Simulation summary

InGaZnO$_{4}$ (amorphous, low density, 5.24 g/cm³), In atom (bonded to 6 O; to 5 O without the defect; 2.78 Å from the defect) at interstitial H (charge -1; as a hydroxyl; nearest metals Ga at 2.5 Å, In at 2.6 Å, In at 2.8 Å, In at 2.8 Å and In at 3.1 Å) / HSE06 on r2SCAN geometries (remark: such values missed their lab check, which had only other elements; a learned potential made the glass; metals trap two of the electrons, and in HSE06 such forms are almost never as stable as charge +1) / ¹¹⁵In NQCC (C_Q): 236 MHz